Simulation summary

According to PBEsol, Co2Nb in P63/mmc, No. 194 (-0.8% biaxial strain in the (0001) plane) has a strain normal to the (0001) plane of 0.635 %.
At the PBEsol level, Tl3Pd4 in R-3, No. 148 shows a volume of 18 Å³/atom.
According to r²SCAN, AlCu2Zr5 in I4/mmm, No. 139 has a formation energy of -0.2 eV/atom.
At the rev-vdW-DF2 level, N in P63/mmc (-1% biaxial strain in the (0001) plane) shows an electron effective mass of 1.76 m_e.